DFT results

Within r2SCAN, a Ga atom (with a share of the trapped electrons; neighbours O at 1.90, 1.94 and 1.96 Å; nearest metal Ga at 2.45 Å; 2.54 Å from the defect) at interstitial H (charge -1; as a hydroxyl; nearest metals Ga at 2.4 Å, Ga at 2.5 Å, Ga at 2.7 Å, Ga at 2.9 Å and Ga at 3.2 Å) in amorphous Ga₂O₃ (remark: not checked against measurements; a learned potential made the glass; metals trap two of the electrons; includes a lasting rearrangement of the glass; without the cell's charged background, about 0.2 eV higher per unit of positive charge; with the core hole its sign may differ) is found to have an initial-state contribution to the Ga 1s binding energy shift from the average over Ga atoms in the defect-free film of -0.10 eV and an initial-state ΔBE(Ga 1s) vs. the same atom without the defect of -0.12 eV.

Within r2SCAN, a Ga atom (bonded to 4 O; 3.48 Å from the defect) at an O vacancy holding two H (charge 0; as two H on metals; the missing O was bonded to 2 Ga and 1 Zn; nearest metals Ga at 1.7 Å, Ga at 2.0 Å, Zn at 2.4 Å, Zn at 3.0 Å and Zn at 3.3 Å) in amorphous Ga-Zn-O with Ga:Zn = 1:1 (remark: not checked against measurements; a learned potential made the glass; with the core hole its sign may differ) is found to have an initial-state contribution to the Ga 1s binding energy shift from the average over Ga atoms in the defect-free film of -0.17 eV and an initial-state ΔBE(Ga 1s) vs. the same atom without the defect of -0.29 eV.

A Ga atom (bonded to 5 O; 3.56 Å from the defect) at an O vacancy (charge +2; the missing O was bonded to 3 Ga; nearest metals Ga at 2.1 Å, Ga at 2.5 Å, Ga at 2.8 Å, Ga at 3.1 Å and Ga at 3.2 Å) in amorphous In-Ga oxide (In:Ga = 1:5) was studied in r2SCAN (remark: not checked against measurements; a learned potential made the glass; without the cell's charged background, about 0.2 eV higher per unit of positive charge; with the core hole its sign may differ), where its initial-state contribution to the Ga 1s binding energy shift from the average over Ga atoms in the defect-free film equals -0.08 eV and its initial-state ΔBE(Ga 1s) vs. the same atom without the defect equals -0.07 eV.

Within r2SCAN, a Ga atom (bonded to 4 O; 3.58 Å from the defect) at an O vacancy with one H 3.0 Å away (charge -1; as H on metal; the missing O was bonded to 2 Ga and 2 Zn; the metals nearest to the vacant site are Ga at 1.1 Å, Ga at 1.7 Å, Zn at 2.5 Å, Ga at 3.2 Å and Zn at 3.4 Å) in amorphous Ga-Zn-O with Ga:Zn = 2:1 (remark: not checked against measurements; a learned potential made the glass; metals trap two of the electrons; includes a lasting rearrangement of the glass; without the cell's charged background, about 0.2 eV higher per unit of positive charge; with the core hole its sign may differ) is found to have an initial-state contribution to the Ga 1s binding energy shift from the average over Ga atoms in the defect-free film of -0.24 eV and an initial-state ΔBE(Ga 1s) vs. the same atom without the defect of -0.19 eV.